First-principles data

## Mo2NiGa (#216)
PBEsol results
electronic DOS in a window of about ±0.2 eV centered on the Fermi energy: 0.976 states/eV per atom
mean Fermi speed: 2.672 10⁵ m/s

## L21 TaNi2Al
r²SCAN results
electronic DOS in a window of about ±0.2 eV centered on the Fermi energy: 0.541 states/eV per atom
mean Fermi speed: 3.761 10⁵ m/s

## WRh3 (#194)
PBEsol results
electronic DOS in a window of about ±0.2 eV centered on the Fermi energy: 0.737 states/eV per atom

## SrAl2Zn2Ga2 (#166)
optB88-vdW results
electronic DOS in a window of about ±0.2 eV centered on the Fermi energy: 0.325 states/eV per atom